- Be2CdZnSe4 (P3m1): PBEsol second-order elastic constant C13 38.91 GPa, second-order elastic constant C33 150.4 GPa, second-order elastic constant C44 22.85 GPa, Poisson's ratio νH in the Hill approximation 0.306, longitudinal sound speed in the polycrystalline material 4.500 km s⁻¹, polycrystalline shear wave velocity 2.380 km s⁻¹
- Mg₆HfO₈ (Fm3̄m, no. 225): HSE06 calculated band-gap energy 6.21 eV
- Pd2Zn3 (R-3m): PBEsol average volume per atom 13.8 Å³ per atom
- Hf₂Al (P6̄2m, no. 189): LDA average DOS within approximately ±0.2 eV of the Fermi level 0.720 states/eV per atom